Calculated properties

interstitial oxygen near the interface between amorphous Al2O3 and the underlying amorphous SiO2, 2.0 Å into the amorphous Al2O3 from interface 1, bonded to 3 Al at charge +2, bonded to 4 Al at charge -2 by HSE06 (remark: one site in one model; a metastable level; the glass itself may hold the carrier; includes a wider rearrangement of the stack; not converged with the cell's size; an unsure charge correction; this method missed its lab check; includes rebonding) => optical (vertical) transition level ε_opt(-1→-2) with respect to the valence band maximum of amorphous Al2O3 3.22 eV, ionic relaxation energy in charge state -2 after a vertical transition from charge state -1 2.46 eV, mass-weighted distortion ΔQ (-1/-2) 17.1 amu^½ Å